DFT results

1. erbium manganese oxide (ErMnO3) (P6_3cm, no. 185): r2SCAN+U ab-plane hole mass 4.5 m_e, hole effective mass along the c axis 20 m_e
2. cesium holmium protactinium sulfide (Cs2Ho2PaS6) (C2/m, no. 12): r2SCAN+rVV10 hole eff. mass (a direction) 34 m_e
3. CdCl2-type Br2Cd (R-3m, no. 166): r2SCAN+rVV10 ab-plane hole mass 1.9 m_e, hole effective mass along the c axis 0.86 m_e
4. potassium thorium sulfide (K2ThS3) (C2/m, no. 12): r2SCAN+rVV10 m* of holes at 3° from the a-axis 3.1 m_e, hole mass along the b-axis 4.0 m_e, hole mass 3° off the ab-plane normal 10 m_e